First-principles data

aluminium nitride (AlN), S_{N}-Zr_{Al}, charge 0, spin 1, about C3v symmetry, nucleus: Al with 4 N at 1.83 to 1.91 Å, 3.2 Å from the atom with the most spin, mean of 6 alike by HSE06 (remark: the sign means little, as η is near 1) → e²qQ/h of ²⁷Al -3.84 MHz, quadrupolar asymmetry parameter ηQ 0.95